DFT results

| Crystal | Symmetry | Method | Heat of formation [eV per atom] |
|---|---|---|---|
| BiInTeO₆ | #163 | r2SCAN | -1.40 |
| MgMnF₅ | #2 | r2SCAN+U | -3.20 |